Computed values

According to LDA, Y6Bi5Te7 (C222) (compare: mixture) has a band gap calculated within the local density approximation of 0.00 eV.

At the LDA level, NiGeO3 (P2_1/c, #14) (compare: mixture) shows a band gap calculated within the local density approximation of 0.76 eV.